Computed values

Within rev-vdW-DF2 on r2SCAN+rVV10 geometries, one triplet O2 molecule in non-crystalline Na$_{2}$Si$_{2}$O$_{5}$ (at one cell's bottleneck, in a ring of 2 Na, 5 Si and 7 O atoms, centred 2.02 Å from the nearest atom of the undisturbed glass, closest contact O to O 2.37 Å) (remark: not checked against measurements; a learned potential made the glass; bonds of the glass change; the search can miss sites where the gas takes an electron or reacts; a lower path may be missing) is found to have a barrier to permeation (highest point of the easiest path through the glass, relative to the free gas) of 1.75 eV and a barrier to diffusion (highest point of the easiest path through the glass, relative to the lowest site) of 1.88 eV.
Within r2SCAN+rVV10, one N2 molecule in amorphous LaAlO3 (remark: not checked against measurements; a learned potential made the glass; in some cells a lower path may be missing, or the gas only turns or shifts at the saddle, or one of the path's saddles is unconfirmed, so the barrier may be too low, or what the saddle joins is unconfirmed, or the barrier is only a lower bound for its path, or the top is approximate, as no saddle converged) is found to have a barrier to permeation (highest point of the easiest path through the glass, relative to the free gas, median over 5 cells) of 2.87 eV and a barrier to permeation with zero-point energy (highest point of the easiest path through the glass, relative to the free gas, median over 5 cells) of 2.92 eV.
A pair of substitutional manganese (replacing copper) and interstitial carbon atoms in copper dialuminide (No. 140) (θ-type cell of 96 sites, r = 3.99 Å, 1 common host neighbour, 4 Al around C) was studied in DFT (r2SCAN), where its change in the relaxation volume on pairing equals -0.5 Å³, its largest displacement of a host atom equals 0.24 Å, its Bader charge of Mn equals -1.97 e, its shortest Mn-Cu distance equals 2.41 Å, its displacement of Mn off the lattice site equals 0.03 Å and its Bader charge of C equals -2.62 e.
Fe_Zr in free-standing monolayer 1T-ZrS$_{2}$ was studied in hybrid DFT (HSE06) (remark: a hybrid suits the metal reservoir poorly; a lower bound, as the guest's own compounds aren't counted; not checked against measurements), where its formation energy when neutral (Zr-rich, with Fe from bcc Fe) equals 5.20 eV and its formation energy when neutral (S-rich, with Fe from bcc Fe) equals -0.09 eV.
Within DFT (r2SCAN), In substituting for Nb in amorphous NbN (site-averaged) (remark: not checked against measurements; a learned potential made the glass) is found to have a substitution energy (against bulk In and bulk Nb) of 3.29 eV.
The C–Zn complex ($\mathrm{C_{Al}}$–$\mathrm{Zn_{Al}}$) in corundum (aluminum oxide) (charge -1, spin 1/2, about C1 symmetry, nucleus: Al with 6 O at 1.76 to 2.22 Å, 3.21 Å from the atom with the most spin) was studied in PBEsol on HSE06 geometries (remark: the isotropic part lacks core polarization), where its isotropic ²⁷Al hyperfine coupling a equals 18.4 MHz and its axial ²⁷Al hyperfine coupling b (A∥ = a + 2b) equals 1.47 MHz.
polar o-ZrO$_{2}$ with 6.25% of the cations replaced by Lu and 1.56% of the O sites left vacant as compensation ((111) thin film, +2% epitaxial strain, one Zr$_{30}$Lu$_{2}$O$_{63}$ SQS supercell, lowest unconstrained path found for ferroelectric switching of 32 f.u.) was studied in r2SCAN+rVV10, where its volume per cation site (at the transition state) equals 34.63 Å³ and its calculated band gap (at the transition state) equals 4.1 eV.
Within hybrid DFT (HSE06), a regular Si atom (as a self-trapping site) near the interface of amorphous HfO2 on amorphous SiO2 (2.9 Å from interface 1 in a-SiO$_{2}$, coordinated by 4 O) (remark: one site in one model; shallow levels aren't counted) is found to have a stable charge across the gap of amorphous HfO2 of 0.00 e.
A Ga atom (bonded to 4 O; 3.67 Å from the defect) at interstitial H (charge -1; as H on metal; nearest metals Zn at 1.6 Å, Zn at 1.7 Å, Ga at 2.5 Å, Zn at 2.9 Å and Zn at 2.9 Å) in gallium zinc oxide (amorphous, 1 Ga per 2 Zn) was studied in DFT (r2SCAN) (remark: not checked against measurements; a learned potential made the glass; usually not the lowest form at this charge; includes a lasting rearrangement of the glass; without the cell's charged background, about 0.2 eV higher per unit of positive charge; with the core hole its sign may differ), where its initial-state Ga 1s binding-energy shift (relative to its element's mean in the defect-free film) equals -0.06 eV and its initial-state Ga 1s binding-energy shift (relative to the same atom without the defect) equals 0.03 eV.
A Zn atom (bonded to 4 O; 3.06 Å from the defect) at interstitial H (charge -1; as a hydroxyl; nearest metals Zn at 2.4 Å, Ga at 2.4 Å, In at 2.6 Å, In at 2.8 Å and Zn at 3.0 Å) in amorphous In-Ga-Zn oxide (In:Ga:Zn = 2:1:3) was studied in DFT (r2SCAN) (remark: not checked against measurements; a learned potential made the glass; metals trap two of the electrons, and in HSE06 such forms are almost never as stable as charge +1; without the cell's charged background, about 0.2 eV higher per unit of positive charge; with the core hole its sign may differ), where its initial-state Zn 1s binding-energy shift (relative to its element's mean in the defect-free film) equals 0.46 eV and its initial-state Zn 1s binding-energy shift (relative to the same atom without the defect) equals 0.16 eV.
An O atom (bonded to 3 In and 1 Ga; 3.87 Å from the defect) at interstitial H (charge -1; as H on metal; nearest metals In at 1.8 Å, In at 2.0 Å, Zn at 2.4 Å, Zn at 2.7 Å and In at 3.2 Å) in amorphous In-Ga-Zn oxide (In:Ga:Zn = 2:1:2) was studied in DFT (r2SCAN) (remark: not checked against measurements; a learned potential made the glass; usually not the lowest form at this charge; without the cell's charged background, about 0.2 eV higher per unit of positive charge; with the core hole its sign may differ), where its initial-state O 1s binding-energy shift (relative to its element's mean in the defect-free film) equals -0.11 eV and its initial-state O 1s binding-energy shift (relative to the same atom without the defect) equals 0.02 eV.
the reaction Co(iPr-amd)2* → Co(iPr-amd)* + iPr-amd* on Si-terminated CoSi2(111) (iPr-amd: N,N'-diisopropylacetamidinate) was studied in optB88-vdW//rev-vdW-DF2 (remark: the same calculation in rev-vdW-DF2 missed its lab check), where its activation barrier from the adsorbed reactant equals 0.43 eV and its energy of the transition state relative to the gas-phase reactant equals -2.42 eV.
Within LC-ωPBE-D3(BJ)/SMD//B3LYP-D4 with no outer waters and a literature proton hydration energy, the aqueous-phase conversion of [Ca(C$_{5}$H$_{7}$O$_{2}$)(H$_{2}$O)$_{5}$]⁺ to [Ca(C$_{5}$H$_{7}$O$_{2}$)(OH)(H$_{2}$O)$_{3}$] with release of H$_{2}$O and H⁺ (ligand, in any protonation state: acetylacetonate) (remark: the same calculation in ωB97M-V/SMD missed its lab check; the method's mean absolute error on like measurements is 4.1 log units) is found to have a pKa at 25 °C of 16.6.
Within RPBE on r2SCAN geometries, Zn substituting for Ta in amorphous Cu$_{50}$Ta$_{50}$ (site-averaged) (remark: the same calculation in r2SCAN missed its lab check; a learned potential made the glass; only 2 sites gave a value; sites were chosen for an easy hop of the host's atom) is found to have an activation energy of the vacancy hop relative to Ta's own (barrier difference less binding) of -0.24 eV.
Within B3LYP-D4/C-PCM with no outer waters, aqueous [GaI2(H2O)4]⁺ (octahedral, singlet) is found to have a O-H bond length of the most positive H of 0.974 Å, a zero-point energy of 266.7 kJ/mol and a coordination number of Ga of 6.
Within dielectric-dependent r2SCAN hybrid on r2SCAN geometries, In-site As at the 90° P-core Shockley partial in indium phosphide (No. 216) (Burgers vector 1/6⟨112⟩, line along ⟨110⟩, glide plane (111), core structure: glide set, with the double-period reconstruction, one defect per 16.7 Å of line) (remark: the same calculation in r2SCAN missed its lab check in Si) is found to have a binding energy to the dislocation (positive if they attract, Fermi level at mid-gap, charge 0 at the core and +1 in the bulk) of 1.05 eV.